We ran DFT-r2SCAN on BiGaO$_{3}$ [Pm$\bar{3}$m] and found that its atomic volume is 11.4 Å3/atom.

We ran r2SCAN+rVV10 on Ga$_{2}$RuO$_{6}$ [P4$_{2}$/mnm] (remark: the magnetic order is undecided) and found that its largest atom-resolved magnetic moment is 1.06 Bohr magnetons, its magnetisation μ$_{0M}$ is 0.25 T, its Fermi-level spin polarization magnitude is 79 % and its ferromagnetic stabilization energy relative to the lowest competing magnetic order is 1.4 meV per magnetic atom.

We ran DFT-r2SCAN on Sc$_{3}$N [R$\bar{3}$m] and found that its G-modulus is 58 GPa and its modulus of elasticity in tension is 143 GPa.

We ran r2SCAN+rVV10 on Ag$_{2}$ScCl$_{7}$ [P$\bar{1}$] and found that its formation energy per atom is -1.29 eV atom⁻¹.

We ran DFT-r2SCAN on LiTi$_{2}$WN$_{5}$ [Cmc2$_{1}$] (spin-restricted) and found that its calculated band gap E$_{g}$ is 1.10 eV.

When Ba2PdMoTe4 [P63/m] is calculated with DFT-r2SCAN (remark: the magnetic order is undecided), the magnetization M is 0.04 μB/atom.

When MgNb3Fe8 [P3m1] (double counting: fixed, bands: pbesol, kelvin: 600) is calculated with PBEsol+DMFT at 600 K with a fixed double counting, paramagnetic, the PM-state E$_{gap}$ (DMFT) is 0.0 eV, the mass renormalisation factor within DMFT is 2.12, the Sommerfeld constant per formula unit calculated within DMFT is 117.3 mJ/(mol K²), the largest screened local moment along one axis from paramagnetic DMFT is 0.96 Bohr magnetons and the max. local √⟨m_z²⟩ (DMFT) is 2.03 Bohr magnetons.

When Ag4RuO5 [P-1] is calculated with DFT-r2SCAN, the formation energy per atom is -0.48 eV atom⁻¹.

We ran DFT-r2SCAN on Ag$_{2}$MgGeS$_{4}$ [Pc] and found that its magnetization M is 0.00 μB/atom.

When Li$_{2}$MoTe$_{3}$ [C2/m] is calculated with DFT-r2SCAN, the formation energy per atom is -0.56 eV atom⁻¹.

When Hf$_{2}$TiN$_{2}$ [C2/m] is calculated with DFT-r2SCAN, the atomic volume is 13.0 Å3/atom.

When Ca5GeP2 [C2] is calculated with DFT-r2SCAN, the density ρ is 2.60 g/cc, the E$_{compound}$ − E$_{competing}$ phases is 22 meV per atom and the cohesion energy is 3.72 eV atom⁻¹.

When Ga6Se [P-3m1] is calculated with DFT-r2SCAN, the density ρ is 5.56 g/cc, the E$_{compound}$ − E$_{competing}$ phases is 129 meV per atom, the cohesion energy is 2.86 eV atom⁻¹ and the N(E$_{F}$) is 0.24 per eV per atom.

We ran DFT-r2SCAN on BaLaSbO5 [P21/c] and found that its formation energy per atom is -2.71 eV atom⁻¹.

When RuIrO$_{5}$ [P$\bar{1}$] is calculated with r2SCAN+rVV10, the atomic volume is 10.4 Å3/atom.

When SrScO2 [P21/m] is calculated with DFT-r2SCAN, the magnetization M is 0.00 μB/atom.

When the (112) surface of TiFeAl2 [I4/mmm] is calculated with DFT-r2SCAN, the surface energy is 1.55 J m⁻².

When Li$_{3}$Hg$_{3}$InSb$_{4}$ [P$\bar{4}$3m] is calculated with r2SCAN+rVV10, the formation energy per atom is -0.28 eV atom⁻¹.

When Be$_{15}$SiB$_{2}$C$_{6}$ [P$\bar{4}$m2] is calculated with DFT-r2SCAN, the formation energy per atom is -0.19 eV atom⁻¹.

We ran r2SCAN+rVV10 on KCrSe2 [Fd-3m] and found that its atomic volume is 22.8 Å3/atom.

We ran r2SCAN+rVV10 on Al$_{2}$Sn$_{3}$N$_{4}$ [P3m1] and found that its formation energy per atom is -0.69 eV atom⁻¹.

We ran r2SCAN+rVV10 on RbOCN [Pbcm] and found that its magnetization M is 0.00 μB/atom.

We ran DFT-r2SCAN on ZnScGaZrN$_{4}$ [R3m] and found that its formation energy per atom is -1.27 eV atom⁻¹.

When Sc$_{5}$C$_{3}$As [Pbam] is calculated with DFT-r2SCAN, the formation energy per atom is -0.84 eV atom⁻¹.

When NbCoB [P$\bar{6}$2m] (double counting: fixed, kelvin: 600) is calculated with r2SCAN+DMFT at 600 K with a fixed double counting, paramagnetic, the PM-state E$_{gap}$ (DMFT) is 0.0 eV.

When HgGe2Bi2 [P-3m1] is calculated with r2SCAN+rVV10, the atomic volume is 32.5 Å3/atom.

We ran DFT-r2SCAN on Zn3PtO5 [Pmn21] (no spin) and found that its atomic volume is 11.4 Å3/atom.

When Na$_{2}$CdGeS$_{4}$ [Pc] is calculated with DFT-HSE06, the calculated band gap E$_{g}$ is 3.50 eV.

When Ce2Co3P2N2 [P4/nmm] is calculated with r2SCAN+rVV10, the formation energy per atom is -1.15 eV atom⁻¹.

When Cr$_{2}$Ge$_{3}$O$_{10}$ [Cm] is calculated with r2SCAN+rVV10, the largest atom-resolved magnetic moment is 1.78 Bohr magnetons, the Fermi-level spin polarization magnitude is 100 % and the ferromagnetic stabilization energy relative to the lowest competing magnetic order is 10.1 meV per magnetic atom.

We ran derived from the RPA on formation and cohesion (on r2SCAN's orbitals) on Pd$_{7}$In$_{5}$ [C2/m] and found that its compound formation energy per indium atom in the random phase approximation is -1.42 eV.

When RbPbCl$_{3}$ [I4mm] is calculated with r2SCAN+rVV10, the density ρ is 3.63 g/cc and the cohesion energy is 3.24 eV atom⁻¹.